Compound	Case	Method	Remark	Ionization potential [eV]
TiSSe	atomically thin sheet	GGA-PBEsol	doubtful	6.22
GeSb2STe3	atomically thin sheet, uniaxially strained in-plane by -3%, normal to a shortest lattice vector	HSE03	doubtful	5.08
PTeAsSe2	sheet	PW91	doubtful: the k-points may have missed a band edge, or a crossing of bands	4.52
CoCl2	atomically thin sheet	LAK	-	7.08
ordered InSe0.5S0.5	atomically thin sheet	PBE0@PBE	-	7.00
ordered In2S0.5Se2.5	atomically thin sheet	HSE06@PBE	-	6.65
GeSe	sheet	GGA-PBE	-	4.54
CdGeI6	atomically thin sheet	GGA-PBE	-	5.94
HfSSe	sheet	HSE	doubtful	6.19
MoS2	sheet	GGA-PBE	-	5.92
WSeTe	atomically thin sheet	r²SCAN	doubtful	5.50
SnSe	atomically thin sheet, +1.5% in-plane biaxial strain	WC	-	4.50